Relaxed structures from a DFT study of an O vacancy near the interface of amorphous Al2O3 on bixbyite In2O3(001)

They can include metastable forms and reference structures, such as a clean host or a free molecule. Learned potentials proposed many of the starting structures, and made any amorphous part.

A periodic cell (Al88In96O275, charge +2), relaxed in HSE06:
459
Lattice="10.1571 10.1571 0 -10.1571 10.1571 0 0 0 26.5713" pbc="T T T"
O -0.614 3.195 0.022
O -8.765 11.186 0.123
O -3.779 3.912 0.238
O 1.965 4.59 0.227
O 1.901 14.608 0.24
O 3.825 9.4 0.35
O -6.408 9.272 0.629
In 5.033 5.435 1.01
In 2.556 7.788 1.041
In 0.074 4.929 1.058
In 0.193 9.819 1.083
In 0.045 15.035 1.074
In 2.556 17.749 1.078
In -2.333 2.651 1.164
In 2.725 2.85 1.194
In -2.559 7.703 1.164
In 7.566 7.664 1.163
In -2.173 12.617 1.245
In 2.689 12.905 1.236
In 0.085 19.929 1.191
In -4.831 5.381 1.3
In -4.923 10.633 1.307
In 5.243 10.673 1.263
O -3.852 9.043 2.145
O 6.253 9.013 2.119
O -0.936 1.207 2.159
O 1.113 6.418 2.174
O -0.799 11.33 2.187
O -5.892 14.125 2.18
O 1.105 16.513 2.172
O 3.895 6.729 2.267
O 4.138 14.139 2.253
O -6.198 6.682 2.406
O 1.652 9.16 2.437
O -1.503 14.231 2.421
O -3.528 16.343 2.386
O -1.432 4.111 2.489
O -3.39 6.307 2.542
O -1.111 8.63 2.476
O -8.549 9.096 2.492
O 3.609 11.444 2.55
O -6.529 11.486 2.542
O -1.175 18.741 2.514
O 1.358 3.606 2.642
O -3.665 11.815 2.631
O 6.434 11.822 2.651
O 1.306 13.742 2.662
In 2.587 5.209 3.341
In -2.349 10.193 3.401
In 7.753 10.246 3.374
In 2.606 15.32 3.374
In 5.467 7.689 3.636
In -0.207 2.65 3.692
In -4.678 7.707 3.7
In 0.424 7.73 3.701
In 0.42 17.868 3.717
In -5.27 12.797 3.772
In -0.174 12.799 3.768
In 4.877 12.791 3.784
In -7.536 10.277 4
In 2.639 10.28 4.027
In -2.459 15.332 4.004
In -2.39 5.187 4.08
O 3.963 8.662 4.725
O 1.317 1.675 4.825
O -1.095 6.779 4.829
O -6.191 8.696 4.755
O 6.732 9.127 4.848
O -3.75 13.784 4.824
O 6.411 13.802 4.83
O -1.127 16.895 4.784
O 3.624 4.104 4.871
O 1.69 6.327 4.893
O -3.414 9.136 4.876
O -1.434 11.388 4.889
O 8.71 11.398 4.889
O 1.338 11.825 4.874
O 3.626 14.24 4.933
O 1.675 16.472 4.894
O -3.866 6.397 5.249
O 6.271 6.389 5.175
O -8.938 9.078 5.245
O 1.223 9.082 5.219
O -1.004 14.163 5.224
O -0.972 4.003 5.263
O 4.071 11.443 5.285
O -6.093 11.458 5.271
In 0.123 0.473 6.242
In -2.406 2.667 6.246
In 2.654 2.674 6.231
In -7.518 7.749 6.235
In 2.65 7.744 6.229
In 7.714 7.736 6.208
In -4.969 9.941 6.229
In 5.205 9.925 6.216
In -2.411 12.825 6.247
In -4.969 15.024 6.237
In 0.106 15.699 6.24
In 0.124 5.554 6.252
In -2.442 7.737 6.251
In 0.136 10.617 6.265
In 2.676 12.821 6.274
In 5.196 15.023 6.262
O 1.253 4.024 7.209
O -6.09 6.415 7.197
O 4.081 6.41 7.19
O -1.006 9.089 7.184
O -3.845 11.493 7.18
O 6.313 11.486 7.182
O 1.237 14.174 7.206
O -1.017 19.245 7.164
O -6.541 9.18 7.547
O 3.619 9.177 7.535
O -3.384 14.267 7.548
O -1.458 16.493 7.541
O -3.376 4.101 7.564
O -1.444 6.334 7.57
O -3.778 8.733 7.632
O 6.383 8.716 7.611
O -8.463 11.418 7.582
O 1.696 11.408 7.602
O -1.06 11.863 7.643
O 1.3 16.941 7.646
O -1.058 1.706 7.65
O 1.314 6.79 7.651
O -6.152 13.796 7.65
O 4.008 13.802 7.689
In 2.668 5.223 8.442
In -2.429 10.303 8.414
In 7.727 10.302 8.403
In 2.657 15.387 8.444
In 0.481 2.688 8.775
In -5.319 7.775 8.764
In -0.22 7.768 8.777
In 4.844 7.773 8.757
In 0.477 12.842 8.781
In 5.565 12.847 8.793
In -4.605 12.85 8.779
In -0.227 17.933 8.759
In -2.403 5.231 9.111
In -7.495 10.314 9.112
In 2.672 10.306 9.121
In -2.409 15.394 9.096
O -3.754 6.817 9.839
O 6.404 6.819 9.833
O -1.045 3.663 9.88
O 1.32 8.748 9.886
O -1.443 9.202 9.932
O 8.714 9.207 9.921
O -3.381 11.44 9.932
O 6.788 11.439 9.937
O -6.155 11.885 9.93
O 4.006 11.879 9.931
O -1.059 13.82 9.861
O 1.313 18.911 9.882
O 1.699 4.118 9.984
O 3.623 6.375 9.958
O 1.691 14.275 9.978
O 3.618 16.537 9.963
O -3.795 4.062 10.31
O -0.973 6.426 10.336
O 4.083 9.146 10.31
O -6.084 9.152 10.312
O -3.808 14.218 10.293
O -0.977 16.587 10.315
O 1.247 1.362 10.353
O 1.248 11.514 10.357
In -2.369 2.719 11.287
In 0.143 4.883 11.315
In -4.912 5.613 11.289
In 5.246 5.609 11.284
In -7.485 7.824 11.302
In -2.441 7.787 11.282
In 2.678 7.817 11.302
In 7.719 7.8 11.271
In 0.112 9.995 11.3
In -4.973 10.687 11.323
In 5.191 10.693 11.325
In 2.674 12.842 11.345
In -2.385 12.871 11.275
In 0.13 15.044 11.298
In 0.109 20.161 11.297
In 2.673 2.685 11.351
O -3.875 9.14 12.218
O 6.291 9.152 12.222
O -6.027 14.2 12.172
O 4.124 14.207 12.161
O 1.229 16.595 12.343
O -0.977 1.385 12.379
O 1.24 6.431 12.355
O -0.989 11.531 12.36
O -3.358 6.368 12.611
O -1.065 8.77 12.63
O 1.681 9.198 12.645
O -3.744 11.967 12.62
O 6.418 11.988 12.619
O -1.409 14.282 12.623
O -3.354 16.533 12.591
O -1.068 18.942 12.62
O -1.389 4.129 12.659
O -6.132 6.885 12.682
O 4.034 6.884 12.677
O -8.479 9.207 12.653
O 1.353 13.818 12.739
O 1.37 3.662 12.764
O -6.54 11.478 12.846
O 3.631 11.481 12.836
In 2.751 5.279 13.395
In -2.484 10.293 13.411
In 7.676 10.315 13.423
In 2.727 15.438 13.381
In 0.394 7.758 13.787
In -5.231 12.901 13.842
In 4.93 12.927 13.838
In 0.396 17.933 13.778
In -0.156 2.749 13.934
In -4.65 7.763 13.929
In 5.528 7.763 13.915
In -0.169 12.894 13.898
In -2.271 15.486 14.135
In -2.26 5.333 14.162
In -7.6 10.238 14.279
In 2.571 10.233 14.256
O 3.916 4.317 14.827
O 3.837 14.433 14.805
O -1.222 17.159 14.847
O -1.222 6.997 14.885
O -3.176 8.975 14.861
O 6.994 8.983 14.862
O -5.998 9.084 14.991
O 4.191 9.091 14.973
O -3.431 13.738 15.044
O 1.082 1.444 15.099
O -3.405 3.626 15.089
O 1.072 11.58 15.053
O 6.144 6.176 15.239
O 2.165 6.292 15.244
O -1.472 11.296 15.176
O 8.698 11.314 15.2
O -4.361 11.423 15.203
O 5.838 11.47 15.176
O 2.154 16.459 15.247
O -4.019 6.193 15.268
O -0.802 14.338 15.31
O -0.766 4.181 15.381
O 1.13 8.916 15.409
O 1.106 19.084 15.427
Al -2.898 12.175 15.757
Al 7.289 12.214 15.788
Al -2.169 8.089 15.934
Al 8.022 8.093 15.915
Al 4.809 10.364 16.033
Al -0.001 0.205 16.097
Al -5.389 10.329 16.091
Al -0.003 10.349 16.065
O 3.362 11.358 16.233
Al -4.154 14.895 16.195
Al -4.101 4.782 16.262
Al 3.121 4.988 16.291
O -6.807 11.361 16.301
Al 3.07 15.112 16.276
O 1.613 14.049 16.403
O 1.677 3.918 16.46
Al 1.75 7.353 16.635
Al 1.93 12.272 16.693
Al 0.063 14.954 16.696
Al 1.675 17.472 16.655
Al 1.93 2.129 16.755
Al 0.123 4.801 16.757
O -1.005 9.072 16.888
O -1.014 19.242 16.906
O 4.656 14.295 17.121
O 0.218 6.534 17.224
O -5.508 14.278 17.154
O 0.114 16.684 17.189
O 7.071 7.642 17.328
O -2.703 15.039 17.339
O -2.663 4.923 17.411
O -3.094 7.645 17.364
O 0.649 1.106 17.548
O 5.674 10.021 17.504
O 0.644 11.264 17.501
O -2.838 12.241 17.523
O 3.076 6.269 17.587
O -4.592 9.924 17.585
O 7.362 12.292 17.56
O 2.854 16.293 17.642
O 1.491 8.584 17.957
O 1.458 18.664 18.012
Al -0.254 8.156 18.303
O -0.382 14.12 18.294
Al -0.31 18.291 18.325
Al -2.103 3.537 18.434
O -0.326 4.004 18.4
Al -2.562 6.369 18.403
Al 5.92 8.469 18.441
Al -2.143 13.658 18.368
Al -2.676 16.467 18.356
O 2.44 2.825 18.545
O 2.472 12.961 18.451
Al 4.189 13.39 18.549
Al -4.297 8.338 18.576
Al -6 13.415 18.592
Al -3.63 11.011 18.672
Al 6.561 11.058 18.703
O 4.243 8.25 18.932
O -6 8.003 18.988
O 5.965 6.503 19.209
Al 0.772 10.894 19.235
Al 3.873 6.441 19.267
Al -7.555 8.712 19.322
Al 2.63 8.785 19.254
Al -9.37 10.878 19.28
Al 1.112 13.772 19.322
O -3.909 6.644 19.442
O -1.232 6.992 19.427
O -5.108 12.036 19.36
O 5.027 11.999 19.367
Al 3.354 16.382 19.398
O -1.366 17.118 19.403
Al 1.131 3.601 19.503
O 6.876 9.454 19.544
O -3.309 9.464 19.566
O -0.382 9.547 19.581
O -0.386 19.697 19.596
O -3.189 3.941 19.742
O 4.216 4.605 19.718
O -3.197 14.123 19.692
O 4.315 14.743 19.666
O -7.666 10.412 19.762
O 2.463 10.462 19.751
O -2.368 11.668 19.99
O 2.259 7.287 20.094
O 7.732 11.63 20.05
O 0.325 12.374 20.142
O 0.313 2.184 20.223
O 1.906 15.056 20.242
O 2.123 17.505 20.309
Al -4.214 5.332 20.597
Al -1.894 9.858 20.609
Al 8.284 9.888 20.618
Al -4.225 15.476 20.605
O 1.851 4.732 20.703
Al 3.951 11.211 20.75
Al -6.212 11.171 20.757
Al -3.665 12.757 20.82
Al 6.543 12.754 20.934
O -5.874 6.274 21.236
O 4.443 6.388 21.188
Al -1.655 6.827 21.209
Al -1.571 16.962 21.21
Al 1.549 6.368 21.392
Al 3.703 14.417 21.428
Al 3.634 4.206 21.496
Al -0.926 12.43 21.486
O -7.064 12.586 21.497
O 3.107 12.648 21.522
O -4.534 11.355 21.605
Al 1.689 16.344 21.636
Al -0.806 2.299 21.655
O 7.944 8.418 21.739
O 5.555 11.412 21.734
O -2.849 15.884 21.683
O -2.868 5.713 21.757
O -2.283 8.411 21.774
O 3.732 9.538 21.753
O -4.699 14.099 21.767
O 5.471 14.114 21.801
O -0.142 6.192 21.935
O -6.365 9.552 21.86
O -0.978 10.705 21.978
O 9.221 10.713 22.03
O -0.091 16.299 21.967
O -2.333 2.992 22.126
Al 4.002 7.782 22.133
O -2.445 13.063 22.111
Al -6.163 7.751 22.21
O 0.117 13.552 22.453
O 0.268 3.396 22.623
O 2.389 7.292 22.707
O 2.478 14.838 22.689
Al 1.799 13.027 22.784
O 2.417 17.52 22.878
Al 1.943 2.787 22.978
O -8.608 11.106 23.039
O 1.486 11.136 22.976
Al -3.206 4.27 23.09
Al -3.258 14.379 23.076
O 2.973 4.328 23.188
Al 2.941 10.182 23.183
Al -3.227 8.324 23.318
Al 7.003 8.413 23.252
Al -7.074 10.292 23.294
Al -4.219 11.432 23.298
Al 0.042 0.087 23.413
Al -0.174 5.006 23.351
O 5.273 7.866 23.429
Al -0.01 10.24 23.372
Al -0.181 15.121 23.353
O -4.927 7.748 23.504
Al 5.725 11.381 23.479
O 0.145 8.579 23.936
O -5.926 11.474 23.918
O -3.24 10.062 23.961
O 6.917 10.074 23.966
O 0.211 18.765 24.001
O -1.696 4.76 24.14
O 4.107 11.081 24.131
O -1.741 14.884 24.093
O -4.07 15.587 24.131
O -4.019 5.402 24.196
O -3.945 12.92 24.209
O 6.169 12.904 24.19
O -2.209 7.473 24.449
Al 1.796 7.594 24.446
O -2.166 17.648 24.362
O 0.959 5.826 24.454
O 0.842 16.033 24.547
O 2.596 9.231 24.578
O 1.604 13.319 24.567
Al 1.82 17.875 24.551
Al 4.966 6.608 24.735
O -7.443 9.379 24.707
O -0.697 11.217 24.744
O -0.688 1.03 24.789
O 1.733 2.963 24.789
Al -5.329 6.325 24.922
Al 2.489 4.793 25.057
Al -5.494 12.847 25.084
Al 2.311 15.017 25.133
Al -2.612 16.092 25.086
Al -2.639 5.886 25.215
O 3.269 6.607 25.215
O 4.096 14.706 25.311
Al -0.684 7.835 25.39
Al -2.245 10.539 25.38
Al 7.917 10.488 25.401
Al -0.652 17.957 25.405
Al 0.453 12.387 25.539
O 3.13 16.92 25.456
Al 0.412 2.183 25.648
Al 5.24 13.381 25.608
Al 3.216 10.559 25.732
O -5.904 14.4 25.765
O 6.069 6.682 26.228
Al -7.247 10.357 26.151
O -4.124 6.69 26.323
O 0.945 8.01 26.266
O 8.611 9.118 26.338
O -1.508 9.2 26.334
O 0.929 18.24 26.331
O -6.151 11.801 26.422
O 4.181 12.097 26.443
O -1.347 6.38 26.514
O 1.555 11.268 26.48
O -3.25 11.365 26.537
O -0.639 13.307 26.546
O -1.379 16.495 26.47
O 6.921 11.271 26.554

A periodic cell (Al88In96O275, charge +1, net moment 1 μB), relaxed in HSE06:
459
Lattice="10.1571 10.1571 0 -10.1571 10.1571 0 0 0 26.5713" pbc="T T T"
O -0.628 3.191 0.02
O -8.775 11.187 0.114
O -3.772 3.921 0.227
O 1.931 4.556 0.208
O 3.835 9.408 0.343
O 1.922 14.636 0.251
O -6.415 9.268 0.624
In 2.6 7.754 1.018
In 0.073 4.927 1.065
In 5.261 5.272 1.058
In 0.183 9.864 1.103
In 0.052 15.045 1.079
In 2.558 17.751 1.083
In -2.336 2.653 1.165
In 2.707 2.847 1.195
In -2.543 7.716 1.165
In 7.573 7.684 1.159
In -2.324 12.79 1.188
In 2.702 12.918 1.233
In 0.09 19.937 1.197
In -4.816 5.39 1.301
In -4.929 10.633 1.305
In 5.248 10.676 1.258
O -3.854 9.037 2.138
O 6.267 9.036 2.124
O -0.889 11.391 2.124
O -0.934 1.214 2.165
O 1.139 6.421 2.162
O 3.969 6.692 2.225
O -5.966 14.129 2.228
O 1.119 16.52 2.182
O 4.16 14.145 2.253
O -6.187 6.686 2.408
O 1.666 9.162 2.415
O -3.453 16.393 2.448
O -1.44 4.116 2.49
O -3.376 6.315 2.54
O -1.1 8.653 2.481
O -8.547 9.099 2.497
O 3.621 11.45 2.546
O -6.553 11.477 2.542
O -1.432 14.262 2.485
O -1.164 18.752 2.519
O 1.34 3.618 2.647
O 6.44 11.834 2.649
O -3.709 11.81 2.654
O 1.342 13.736 2.668
In 2.623 5.217 3.314
In -2.36 10.237 3.366
In 7.754 10.249 3.374
In 2.616 15.324 3.372
In 5.469 7.681 3.621
In -0.206 2.655 3.693
In -4.666 7.719 3.693
In 0.441 7.734 3.68
In -0.196 12.807 3.722
In 0.427 17.873 3.72
In -5.28 12.796 3.779
In 4.884 12.795 3.78
In -7.536 10.281 4.003
In 2.641 10.284 4.011
In -2.428 15.346 4.037
In -2.385 5.193 4.079
O 3.97 8.667 4.718
O 1.315 1.681 4.836
O -1.08 6.784 4.82
O -6.183 8.698 4.76
O -3.746 13.793 4.83
O 6.415 13.807 4.834
O -1.104 16.915 4.816
O 3.625 4.11 4.897
O 1.706 6.33 4.88
O -3.401 9.15 4.867
O 6.736 9.135 4.855
O -1.43 11.396 4.881
O 8.711 11.402 4.894
O 1.331 11.833 4.853
O 3.634 14.245 4.934
O 1.69 16.475 4.901
O -3.857 6.404 5.248
O 6.279 6.4 5.202
O 1.23 9.086 5.21
O -0.97 4.009 5.267
O -8.931 9.083 5.254
O 4.072 11.447 5.282
O -6.097 11.459 5.281
O -0.989 14.164 5.256
In 0.126 0.478 6.242
In -2.402 2.671 6.244
In 2.657 2.683 6.233
In 0.137 5.562 6.237
In 2.657 7.746 6.215
In 7.715 7.744 6.215
In -7.51 7.752 6.234
In -2.429 7.75 6.233
In -4.958 9.944 6.219
In 5.208 9.928 6.207
In 0.136 10.627 6.242
In -2.405 12.83 6.242
In -4.964 15.027 6.238
In 0.117 15.704 6.247
In 2.671 12.826 6.258
In 5.202 15.028 6.257
O 1.252 4.032 7.215
O -6.08 6.418 7.202
O 4.082 6.415 7.197
O -0.996 9.097 7.18
O -3.84 11.496 7.182
O 6.314 11.492 7.183
O 1.25 14.179 7.214
O -1.012 19.254 7.173
O 3.623 9.18 7.532
O -3.372 4.106 7.566
O -1.438 6.343 7.563
O 1.32 6.797 7.645
O -3.768 8.736 7.628
O 6.386 8.727 7.621
O -6.532 9.184 7.551
O -8.461 11.425 7.59
O 1.698 11.412 7.594
O -1.056 11.864 7.645
O -3.381 14.267 7.558
O -1.451 16.502 7.557
O -1.057 1.713 7.656
O -6.151 13.801 7.667
O 4.012 13.803 7.686
O 1.31 16.946 7.656
In 2.671 5.229 8.44
In -2.423 10.307 8.407
In 7.73 10.307 8.403
In 2.667 15.387 8.443
In 0.484 2.693 8.774
In -5.311 7.78 8.759
In -0.215 7.773 8.766
In 4.845 7.776 8.753
In 0.481 12.844 8.774
In -4.599 12.853 8.778
In 5.567 12.851 8.787
In -0.223 17.937 8.761
In -2.397 5.237 9.103
In -7.489 10.318 9.111
In 2.674 10.31 9.11
In -2.406 15.396 9.097
O -3.749 6.82 9.839
O 6.405 6.822 9.837
O -1.042 3.668 9.881
O 1.323 8.751 9.884
O -1.44 9.206 9.93
O 8.716 9.212 9.927
O -3.375 11.441 9.934
O 6.789 11.443 9.939
O -6.15 11.886 9.935
O 4.009 11.882 9.931
O -1.052 13.822 9.864
O 1.317 18.916 9.886
O 1.702 4.123 9.988
O 3.624 6.378 9.962
O 1.697 14.278 9.982
O 3.624 16.539 9.965
O -3.791 4.066 10.309
O -0.968 6.431 10.333
O 4.084 9.15 10.308
O -6.079 9.153 10.315
O -3.802 14.22 10.302
O -0.975 16.591 10.324
O 1.25 1.366 10.358
O 1.252 11.517 10.354
In -2.369 2.723 11.284
In 2.676 2.689 11.349
In 0.145 4.888 11.312
In -4.908 5.615 11.286
In 5.247 5.612 11.282
In -7.481 7.826 11.3
In -2.435 7.79 11.277
In 2.681 7.821 11.299
In 7.721 7.802 11.271
In 0.116 9.996 11.294
In -4.967 10.69 11.321
In 5.193 10.695 11.321
In 2.676 12.845 11.342
In -2.38 12.872 11.273
In 0.135 15.045 11.296
In 0.112 20.164 11.296
O -3.87 9.142 12.218
O 6.292 9.155 12.223
O -6.025 14.203 12.173
O 4.129 14.209 12.162
O 1.233 16.596 12.345
O -0.976 1.388 12.38
O 1.241 6.434 12.356
O -0.984 11.532 12.36
O -3.354 6.372 12.61
O -1.061 8.772 12.628
O 1.683 9.201 12.645
O -3.739 11.968 12.622
O 6.42 11.989 12.62
O -1.404 14.283 12.625
O -3.353 16.537 12.594
O -1.065 18.945 12.623
O -1.387 4.132 12.658
O -6.128 6.887 12.683
O 4.035 6.887 12.679
O -8.475 9.208 12.654
O 1.357 13.819 12.742
O 1.372 3.664 12.765
O -6.537 11.481 12.848
O 3.632 11.483 12.837
In 2.751 5.282 13.394
In -2.479 10.294 13.409
In 7.678 10.316 13.422
In 2.732 15.439 13.38
In 0.397 7.761 13.787
In -5.229 12.903 13.841
In 4.931 12.927 13.837
In 0.399 17.934 13.777
In -0.155 2.751 13.931
In -4.645 7.765 13.927
In 5.53 7.764 13.915
In -0.165 12.896 13.898
In -2.27 15.486 14.135
In -2.26 5.334 14.161
In -7.597 10.24 14.28
In 2.573 10.235 14.256
O 3.914 4.316 14.826
O 3.838 14.432 14.806
O -1.22 17.158 14.846
O -1.221 7 14.884
O -3.173 8.977 14.861
O 6.996 8.982 14.863
O -5.994 9.084 14.989
O 4.191 9.091 14.973
O -3.43 13.74 15.044
O 1.081 1.445 15.096
O -3.405 3.624 15.088
O 1.074 11.582 15.056
O 6.146 6.176 15.242
O 2.167 6.296 15.244
O -1.47 11.297 15.177
O 8.697 11.313 15.2
O -4.36 11.425 15.203
O 5.836 11.468 15.177
O 2.157 16.459 15.248
O -4.02 6.191 15.265
O -0.802 14.337 15.311
O -0.767 4.183 15.377
O 1.13 8.92 15.409
O 1.108 19.085 15.427
Al -2.896 12.177 15.756
Al 7.288 12.212 15.788
Al -2.166 8.092 15.934
Al 8.024 8.092 15.916
Al 4.809 10.361 16.037
Al 0.001 0.204 16.096
Al -5.387 10.329 16.09
Al -0.001 10.35 16.066
O 3.362 11.356 16.236
Al -4.148 14.897 16.201
Al -4.102 4.78 16.261
Al 3.122 4.988 16.291
O -6.808 11.359 16.294
Al 3.07 15.111 16.277
O 1.612 14.049 16.403
O 1.675 3.918 16.454
Al 1.752 7.351 16.64
Al 1.93 12.272 16.697
Al 0.061 14.951 16.699
Al 1.676 17.47 16.657
Al 1.932 2.129 16.754
Al 0.122 4.801 16.754
O -1.003 9.074 16.889
O -1.011 19.241 16.905
O 4.656 14.292 17.122
O 0.218 6.534 17.221
O -5.506 14.279 17.153
O 0.114 16.681 17.189
O 7.077 7.639 17.331
O -2.698 15.037 17.341
O -2.664 4.923 17.408
O -3.093 7.646 17.361
O 0.651 1.104 17.545
O 5.676 10.013 17.505
O 0.644 11.265 17.503
O -2.841 12.243 17.521
O 3.073 6.266 17.587
O -4.59 9.925 17.584
O 7.359 12.29 17.558
O 2.854 16.292 17.642
O 1.49 8.585 17.957
O 1.458 18.663 18.011
Al -0.253 8.158 18.307
O -0.382 14.118 18.296
Al -0.311 18.291 18.328
Al -2.106 3.535 18.432
O -0.33 4.001 18.391
Al -2.562 6.369 18.401
Al 5.919 8.457 18.448
O 2.472 12.962 18.45
Al -2.144 13.653 18.376
Al -2.671 16.464 18.362
O 2.441 2.827 18.536
Al -4.296 8.339 18.576
Al -5.999 13.419 18.594
Al 4.189 13.388 18.55
Al -3.631 11.015 18.676
Al 6.559 11.053 18.704
O 4.237 8.249 18.926
O -6 8.005 18.983
O 5.97 6.511 19.21
Al 0.771 10.897 19.24
Al 3.858 6.444 19.277
Al -7.554 8.712 19.322
Al 2.627 8.785 19.261
Al -9.37 10.874 19.278
Al 1.113 13.774 19.324
O -3.911 6.644 19.436
O -1.232 6.993 19.423
O -5.111 12.036 19.356
O 5.025 11.996 19.366
Al 3.351 16.379 19.401
O -1.362 17.118 19.407
Al 1.128 3.6 19.495
O 6.875 9.45 19.546
O -3.309 9.467 19.567
O -0.383 9.551 19.581
O -0.389 19.696 19.594
O -3.193 3.941 19.737
O 4.217 4.611 19.718
O -3.202 14.132 19.69
O 4.315 14.742 19.666
O -7.666 10.412 19.757
O 2.46 10.462 19.755
O 7.73 11.629 20.047
O -2.371 11.676 19.981
O 2.248 7.284 20.09
O 0.326 12.378 20.144
O 0.31 2.182 20.211
O 1.906 15.062 20.234
O 2.122 17.506 20.306
Al -4.212 5.336 20.597
Al -1.894 9.864 20.614
Al 8.281 9.885 20.623
Al -4.227 15.488 20.613
O 1.848 4.735 20.678
Al -6.205 11.17 20.756
Al 3.952 11.208 20.757
Al -3.66 12.769 20.826
Al 6.541 12.755 20.932
O -5.87 6.28 21.23
O 4.442 6.404 21.182
Al -1.647 6.828 21.209
Al -1.569 16.966 21.217
Al 1.558 6.362 21.401
Al 3.707 14.415 21.428
Al 3.631 4.201 21.49
Al -0.916 12.441 21.497
O -7.061 12.583 21.486
O 3.109 12.649 21.522
Al -0.81 2.297 21.644
O -4.523 11.361 21.604
Al 1.691 16.346 21.64
O -2.863 5.713 21.75
O 7.942 8.419 21.745
O 5.556 11.413 21.733
O -2.852 15.893 21.686
O -2.276 8.412 21.771
O 3.734 9.538 21.757
O -4.701 14.106 21.769
O 5.473 14.117 21.798
O -0.138 6.19 21.931
O -6.358 9.555 21.855
O -0.979 10.714 21.98
O 9.222 10.712 22.023
O -0.088 16.302 21.968
O -2.336 2.99 22.12
O -2.434 13.084 22.102
Al -6.155 7.755 22.211
Al 4.009 7.781 22.159
O 0.126 13.562 22.457
O 0.26 3.399 22.597
O 2.388 7.301 22.708
O 2.484 14.842 22.681
Al 1.805 13.032 22.796
O 2.423 17.526 22.873
Al 1.931 2.791 22.963
O -8.605 11.104 23.018
O 1.483 11.145 22.976
Al -3.2 4.266 23.092
O 2.933 4.347 23.149
Al -3.256 14.379 23.095
Al 2.936 10.186 23.184
Al -0.171 5.003 23.35
Al -3.212 8.321 23.322
Al 7.004 8.399 23.267
Al -7.069 10.3 23.291
Al -4.21 11.419 23.301
Al 0.045 0.089 23.408
O 5.276 7.856 23.449
Al -0.015 10.25 23.383
Al -0.18 15.128 23.362
O -4.915 7.751 23.498
Al 5.726 11.377 23.48
O 0.144 8.589 23.934
O -5.913 11.468 23.919
O -3.221 10.055 23.957
O 6.917 10.07 23.966
O 0.216 18.769 23.997
O -1.693 4.753 24.137
O 4.104 11.09 24.126
O -1.736 14.889 24.1
O -4.066 15.585 24.149
O -4.01 5.405 24.19
O -3.928 12.91 24.202
O 6.172 12.903 24.185
O 0.955 5.828 24.449
O -2.194 7.464 24.448
O -2.153 17.637 24.365
Al 1.8 7.595 24.458
O 0.852 16.042 24.542
Al 1.827 17.881 24.55
O 2.596 9.24 24.578
O 1.605 13.33 24.576
O -7.441 9.384 24.7
O -0.691 1.037 24.774
O 1.709 2.959 24.76
Al 4.968 6.594 24.781
O -0.701 11.228 24.754
Al -5.321 6.323 24.92
Al 2.489 4.783 25.054
Al -5.469 12.833 25.099
Al 2.318 15.03 25.141
Al -2.61 16.084 25.119
Al -2.632 5.882 25.219
O 3.261 6.615 25.218
O 4.102 14.706 25.296
Al -0.665 7.831 25.394
Al -2.244 10.533 25.399
Al 7.921 10.493 25.396
O 3.139 16.921 25.444
Al -0.644 17.958 25.405
Al 0.404 2.19 25.642
Al 0.445 12.404 25.554
Al 5.245 13.384 25.603
O 4.21 4.228 25.705
Al 3.214 10.564 25.734
O 6.094 6.706 26.241
Al -7.254 10.357 26.151
O -4.119 6.691 26.317
O 0.967 7.991 26.252
O 8.624 9.13 26.334
O -1.489 9.193 26.336
O 0.943 18.244 26.326
O -6.164 11.799 26.423
O 4.185 12.105 26.439
O -1.345 6.376 26.52
O -3.283 11.321 26.54
O 1.557 11.281 26.483
O 6.922 11.277 26.547
O -1.354 16.512 26.478
O -0.632 13.336 26.555
